Computed values

crystal	space group	theory	result
Ag2Hg7P8Br6	C2/m	r2SCAN	mean Bader charge on silver atoms 0.47 e; mean Bader charge on mercury atoms 0.40 e; mean Bader charge on phosphorus atoms -0.03 e; mean Bader charge on bromine atoms -0.58 e
C24H24FeN6O2Se2	P-1	r2SCAN+rVV10	effective density of states for holes at room temperature 3.7e+20 per cm³; ΔE to next VB (same spin) 1.74 eV; energy separation between the spin-up and spin-down valence-band maxima 1.56 eV